DFT results

According to PBE+D3(BJ), BeBrCl (No. 50) (superlattice, 2/2 stacking) has a mean distance from Cl to its 2 nearest neighbours of 2.028 Å.